compound	case	method	remark	quadrupole coupling C_Q of ⁷¹Ga [MHz]
amorphous InGaZnO4 (cooled at 3 K/ps)	Ga atom (bonded to 4 O; 3.21 Å from the defect) at interstitial H (charge -1; as H on metal; nearest metals Ga at 1.7 Å, Zn at 1.9 Å, Ga at 2.4 Å, Ga at 2.6 Å and Ga at 3.2 Å)	HSE06 on r2SCAN geometries	such values missed their lab check; a learned potential made the glass; usually not the lowest form at this charge	18.8